Calculations on aluminum replacing hafnium adjacent to titanium replacing hafnium in ordered Hf0.5Zr0.5O2 in Pc (polar orthorhombic phase, Hf and Zr in alternate (001) planes, charge 0, spin 1/2, about C1 symmetry, nucleus: Hf with 7 O at 2.05 to 2.30 Å, 3.61 Å from the atom with the most spin) with HSE06 (remark: a lower, rearranged state exists; the isotropic part lacks core polarization) yield a ¹⁷⁷Hf principal hyperfine coupling constant (smallest in magnitude) of -6.46 MHz, a principal component of A(¹⁷⁷Hf) with the second-largest magnitude of -7.62 MHz and a ¹⁷⁷Hf HFC principal value Aii (greatest in magnitude) of -7.66 MHz.

With HSE06, we obtain for magnesium replacing hafnium in HfO2 in Pca21 (charge -1, spin 1/2, about C1 symmetry, nucleus: Hf with 7 O at 2.02 to 2.24 Å, 2.24 Å from the atom with the most spin) (remark: this charge is never the stable one; the electron may be partly the host's own; the isotropic part lacks core polarization) a ¹⁷⁷Hf principal hyperfine coupling constant (smallest in magnitude) of -15.4 MHz, a principal component of A(¹⁷⁷Hf) with the second-largest magnitude of -16.1 MHz and a ¹⁷⁷Hf HFC principal value Aii (greatest in magnitude) of -16.6 MHz.

With HSE06, we obtain for fluorine replacing oxygen adjacent to nitrogen replacing oxygen in zircon-type HfSiO4 (charge +1, spin 1/2, about Cs symmetry, nucleus: Hf with 6 O at 2.05 to 2.24 Å, 1 N at 2.19 Å and 1 F at 2.61 Å, 2.19 Å from the atom with the most spin) (remark: the isotropic part lacks core polarization) a ¹⁷⁷Hf principal hyperfine coupling constant (smallest in magnitude) of -22.3 MHz, a principal component of A(¹⁷⁷Hf) with the second-largest magnitude of -23.4 MHz and a ¹⁷⁷Hf HFC principal value Aii (greatest in magnitude) of -26.7 MHz.